First-principles data

| compound | case | theory | shortest adsorbate-to-substrate O–Rh bond distance [Å] |
|---|---|---|---|
| atomic O adsorbed on Rh(211) precovered with 7.5 O per nm² | 1.07 nm² cell | rev-vdW-DF2 | 1.97 |